{"compound": "ordered SnS1.5Se0.5", "space_group": "P3m1, no. 156", "method": "PBE+D3(BJ)", "average volume per atom [Å³ per atom]": 23.2}
{"compound": "BiNbO6Sr2", "space_group": "Amm2, no. 38", "method": "SevenNet-0+D3(BJ) (machine-learned potential)", "average volume per atom [Å³ per atom]": 23.3}